DFT results

Formula & Symmetry & System & experimental value & Method & Remark & Formation enthalpy [eV per atom] \\
\hline
NaGeI3 & P21/m & sheet, 1 layer & - & LDA & doubtful: it includes the strain energy of another functional's geometry & -0.85 \\
hexagonal Gd2O3 & - & - & Gd2O3 (Ia-3): formation enthalpy -434 kcal/mol (298 K) & r2SCAN & doubtful: it includes the strain energy of another functional's geometry & -3.69 \\
orthorhombic ordered Sn0.5Si2Ge1.5C & Imm2 & - & - & revPBE & doubtful: it includes the strain energy of another functional's geometry & 0.34 \\
monoclinic RuCo4 & C2/m & - & - & PET-OMat-S (machine-learned potential) & - & 0.12 \\
SnSi7C8 & Cm & - & - & PET-OMAD-S (machine-learned potential) & - & -0.08 \\
rhombohedral Co6PdPtSi8 & R3 & - & - & PBEsol & doubtful: it includes the strain energy of another functional's geometry & -0.59 \\
NbWMoS6 & Cm & sheet, 1 layer & - & PET-OMat-S (machine-learned potential) & doubtful: it includes the strain energy of another functional's geometry & -0.93 \\